First-principles data

Crystal, Symmetry, Method, Result
RbPuTeBr2, Cmcm, r2SCAN+rVV10, electron DOS effective mass 1.3 m_0; effective density of states for electrons at T = 300 K 3.7e+19 cm⁻³; gap to the next-higher conduction band in the same spin channel 0.13 eV; energy separation to the opposite-spin conduction band minimum 0.87 eV; valence-band hole effective mass 0.89 m_0; valence band DOS mass 1.3 m_0
C8H14O10S2, P21, r2SCAN+rVV10, electron DOS effective mass 9.9 m_0; effective density of states for electrons at T = 300 K 7.8e+20 cm⁻³; energy difference between the first and second conduction bands 0.00 eV; valence-band hole effective mass 7.0 m_0; valence band DOS mass 6.0 m_0; effective density of states in the valence band at 300 K 3.6e+20 cm⁻³
ordered SrZr₀.₂Ti₀.₈O₃, P4/mmm, r²SCAN, electron DOS effective mass 1.3 m_0; effective density of states for electrons at T = 300 K 3.5e+19 cm⁻³; energy difference between the first and second conduction bands 0.02 eV; valence-band hole effective mass 2.5 m_0; valence band DOS mass 5.9 m_0; effective density of states in the valence band at 300 K 3.6e+20 cm⁻³
C₁₆H₂₈CoN₁₀O₁₀, P1̄, r2SCAN+rVV10, electron DOS effective mass 16 m_0; effective density of states for electrons at T = 300 K 1.6e+21 cm⁻³; gap to the next-higher conduction band in the same spin channel 0.81 eV; energy separation to the opposite-spin conduction band minimum 0.82 eV; valence band DOS mass 15 m_0; effective density of states in the valence band at 300 K 1.5e+21 cm⁻³
Cs3MgF5, I4/mcm, r²SCAN, electron DOS effective mass 0.48 m_0; effective density of states for electrons at T = 300 K 8.5e+18 cm⁻³; energy difference between the first and second conduction bands 1.32 eV; valence-band hole effective mass 2.9 m_0; valence band DOS mass 16 m_0; effective density of states in the valence band at 300 K 1.6e+21 cm⁻³
CsTlCl₃, I4/m, r2SCAN+rVV10, electron DOS effective mass 1.1 m_0; effective density of states for electrons at T = 300 K 3e+19 cm⁻³; energy difference between the first and second conduction bands 3.87 eV; valence-band hole effective mass 0.70 m_0; valence band DOS mass 1.4 m_0; effective density of states in the valence band at 300 K 4e+19 cm⁻³
RbFeF₄, Pmmn, r2SCAN+U, electron DOS effective mass 40 m_0; effective density of states for electrons at T = 300 K 6.3e+21 cm⁻³; gap to the next-higher conduction band in the same spin channel 0.00 eV; valence-band hole effective mass 8.8 m_0; valence band DOS mass 12 m_0; effective density of states in the valence band at 300 K 1e+21 cm⁻³
BiScO₃, Pnma, r²SCAN, electron DOS effective mass 0.57 m_0; effective density of states for electrons at T = 300 K 1.1e+19 cm⁻³; energy difference between the first and second conduction bands 0.57 eV; valence-band hole effective mass 3.7 m_0; valence band DOS mass 3.9 m_0; effective density of states in the valence band at 300 K 2e+20 cm⁻³
Cs3TlCe2Te6, C2/m, r2SCAN+rVV10, electron DOS effective mass 28 m_0; effective density of states for electrons at T = 300 K 3.8e+21 cm⁻³; energy difference between the first and second conduction bands 0.00 eV; valence-band hole effective mass 2.9 m_0; valence band DOS mass 5.4 m_0; effective density of states in the valence band at 300 K 3.2e+20 cm⁻³
"dilithium 4,4'-biphenyldicarboxylate (C₁₄H₈Li₂O₄)", -, r2SCAN+rVV10, electron DOS effective mass 6.6 m_0; effective density of states for electrons at T = 300 K 4.2e+20 cm⁻³; energy difference between the first and second conduction bands 0.00 eV; valence-band hole effective mass 9.6 m_0; valence band DOS mass 7.8 m_0; effective density of states in the valence band at 300 K 5.4e+20 cm⁻³
Cs3Pb2Cl7, I4/mmm, r2SCAN+rVV10, electron DOS effective mass 0.93 m_0; effective density of states for electrons at T = 300 K 2.3e+19 cm⁻³; energy difference between the first and second conduction bands 0.00 eV; valence-band hole effective mass 0.38 m_0; valence band DOS mass 0.82 m_0; effective density of states in the valence band at 300 K 1.9e+19 cm⁻³
Rb₂BaCdAs₂, Pmc2₁, r2SCAN+rVV10, electron DOS effective mass 0.15 m_0; effective density of states for electrons at T = 300 K 1.4e+18 cm⁻³; energy difference between the first and second conduction bands 1.32 eV; valence-band hole effective mass 1.2 m_0; valence band DOS mass 1.7 m_0; effective density of states in the valence band at 300 K 5.4e+19 cm⁻³
Tl₂MgBrCl₃, Immm, r2SCAN+rVV10, electron DOS effective mass 1.7 m_0; effective density of states for electrons at T = 300 K 5.4e+19 cm⁻³; energy difference between the first and second conduction bands 0.68 eV; valence-band hole effective mass 0.71 m_0; valence band DOS mass 0.90 m_0; effective density of states in the valence band at 300 K 2.1e+19 cm⁻³
EuDy₂S₄, Pnma, r²SCAN, electron DOS effective mass 0.76 m_0; effective density of states for electrons at T = 300 K 1.7e+19 cm⁻³; gap to the next-higher conduction band in the same spin channel 0.25 eV; valence band DOS mass 42 m_0; effective density of states in the valence band at 300 K 6.8e+21 cm⁻³; VB1–VB2 splitting in the spin channel of the VBM 0.00 eV
Sn₅F₁₂, P2₁/c, r²SCAN, electron DOS effective mass 4.2 m_0; effective density of states for electrons at T = 300 K 2.2e+20 cm⁻³; energy difference between the first and second conduction bands 0.00 eV; valence-band hole effective mass 3.0 m_0; valence band DOS mass 6.0 m_0; effective density of states in the valence band at 300 K 3.7e+20 cm⁻³
C6H14Cl4N4, Pnnm, r2SCAN+rVV10, electron DOS effective mass 16 m_0; effective density of states for electrons at T = 300 K 1.6e+21 cm⁻³; energy difference between the first and second conduction bands 0.00 eV; valence-band hole effective mass 9.0 m_0; valence band DOS mass 17 m_0; effective density of states in the valence band at 300 K 1.8e+21 cm⁻³